DFT results

At the r2SCAN level, Sr3MoN4 [C2/c] shows an aa component of the lattice thermal conductivity tensor at room temperature (BTE with r2SCAN force constants) of 1.67 W/m-K, a lattice thermal cond. κ_latt ∥ b (T = 300 K, r2SCAN, Boltzmann eq.) of 1.62 W/m-K, a κph ∥ c (300 K, BTE, r2SCAN) of 2.08 W/m-K, a phonon mean free path at 50% cumulative lattice thermal conductivity at room temperature (BTE, r2SCAN) of 36.8 nm, an average lattice thermal conductivity κL at room temperature without isotope scattering (Boltzmann transport equation, r2SCAN) of 1.79 W/m-K and a relative weight of four-phonon processes in the scattering of heat-conducting phonons at room temperature (r2SCAN Boltzmann transport) of 8.2 %. According to rev-vdW-DF2, GeAsTe [C2/m] has an enthalpy of formation of 0.03 eV/atom. According to r2SCAN, Y2GaSe [Cmcm] has a bulk modulus K of 78 GPa. At the r2SCAN level, MoMn3B4 [Pmm2] shows a bulk modulus K of 254 GPa. According to r2SCAN, Ca5TaN5 [Pbcm] has a density ρ of 4.20 g/cm^3, an energy relative to competing phases of -71 meV per atom and a cohesive energy of 5.16 eV/atom. At the r2SCAN level, Li2Ga7 [R3m] shows a static εr of 31.4. At the r²SCAN+rVV10 level, a (1 0 0)-oriented surface of La2NiZn [P2_1/m] (no spin) shows a surface energy of 0.78 J/m^2. At the r2SCAN level, Sc2PS [R-3m] shows a line resistivity at 8 nm linewidth and 300 K (square cross-section, r2SCAN with any spin-orbit coupling correction) of 31.2 μΩ·cm, an electron transport relaxation time τtr at room temperature (Drude model, r2SCAN, incl. any SOC correction) of 12.9 fs, a phonon-limited resistivity at 77 K from the Ziman formula (r2SCAN, including any spin-orbit correction) of 1.33 μΩ·cm, a plasma frequency (r2SCAN, with any SOC correction) of 5.06 eV, a temperature coefficient of the phonon-limited resistivity at room temperature (r2SCAN, with any spin-orbit correction) of 0.398 % per K and a resistivity along the most resistive direction divided by that along the least resistive (r²SCAN, any spin-orbit correction included) of 1.19. At the r2SCAN level, a (1 1 0)-oriented surface of Ag4(SeO4)Te [P2_13] (remark: perhaps lowered by a distortion) shows a surface energy of 0.47 J/m^2. At the r²SCAN+rVV10 level, In2S3 [I4_1md] shows a shear modulus of elasticity of 12 GPa and a Young's modulus of 30 GPa. At the PBEsol level, Mg5Au4Bi [P4/mmm] shows a density ρ of 9.73 g/cm^3, an energy relative to competing phases of 12 meV per atom and a DOS at EF of 0.33 per eV per atom. According to r2SCAN, ordered Hf0.8Zr0.2N [I4/m] has a ρph(300 K) along the best-conducting direction (r2SCAN) of 15.62 μΩ·cm, a ratio of the largest to the smallest principal resistivity calculated with r2SCAN of 1.24, a phonon contribution to the resistivity at 77 K (Ziman formula, r2SCAN meta-GGA) of 2.35 μΩ·cm, a r2SCAN phonon-limited TCR at room temperature of 0.407 % per K, a Drude momentum relaxation time at room temperature calculated with r²SCAN of 4.2 fs and a plasma energy ħω_p (r2SCAN) of 8.03 eV. According to r²SCAN+U, SrMn2O(PO4)2 [C2] has a density ρ of 3.81 g/cm^3 and an energy relative to competing phases of 47 meV per atom. According to r2SCAN, TiRu3O8 [Immm] has a calculated bandgap of 0.00 eV. At the r2SCAN level, a (11-22)-oriented surface of WC-type VN shows a work function φ of 3.28 eV. When VN (Fm-3m) is measured, the work function is 3.56 eV. At the a model fitted to full electron-phonon transport (PBEsol, on bands fitted to HSE06's) level, MgGeAs2 [I-42d] shows a peak directionally averaged thermoelectric power factor for electrons, predicted by a model fit to full matrix elements of 17 μW/(cm K²). At the r²SCAN+rVV10 level, rock salt PbPo shows a shear modulus of elasticity of 25 GPa and a Young's modulus of 63 GPa. At the full matrix elements in PBEsol, on HSE06's bands level, Na2CuP [Cmcm] shows an electron mobility μe (full matrix elements) of 160 cm²/(V s). At the r²SCAN+rVV10 level, a (0 0 1)-oriented surface of Ba2Cd2As3 [C2/m] shows a surface energy of 0.78 J/m^2. According to r2SCAN, Hf4TiC5 [I4/m] has a net magnetization of 0.00 Bohr magnetons per atom. According to r2SCAN, the (111) surface of LaCuGa2 [Cmmm] has a work function φ of 3.59 eV. At the r2SCAN level, Ti2MoTl [P4/mmm] shows a bulk modulus K of 136 GPa. At the r2SCAN level, Sc6OsBi2 [P-62m] shows a cell volume per atom of 23.3 Å³/atom. At the r2SCAN level, CaRuSi2 [P21/m] shows a net magnetization of 0.00 Bohr magnetons per atom.